DFT results

| formula | functional | remark | log10 of the forward rate constant in s⁻¹ (200 °C) | log10 of the forward rate constant in s⁻¹ (300 °C) | log10 of the forward rate constant in s⁻¹ (400 °C) |
|---|---|---|---|---|---|
| decomposition of surface-bound Ru(cyclo-CH2CHCHCHCHCH) to adsorbed Ru and adsorbed cyclo-CH2CHCHCHCHCH on ruthenium (10-15) | harmonic transition-state theory on r2SCAN+rVV10//rev-vdW-DF2 | the same calculation in rev-vdW-DF2 missed its lab check on barriers; an adsorbate's ring lies on the surface, and has nearly left its metal; DFT didn't follow the whole path | 0.2 | 2.4 | 3.9 |